## HfPdNiAl [P-6m2]
SevenNet-0 (machine-learned potential) results
remark: without LO-TO splitting
highest zone-center phonon: 301 cm-1

## Ag<sub>5</sub>Cu<sub>4</sub>Ge<sub>2</sub>Sb [P3m1]
PET-OMat-S (machine-learned potential) results
remark: without LO-TO splitting
highest zone-center phonon: 207 cm-1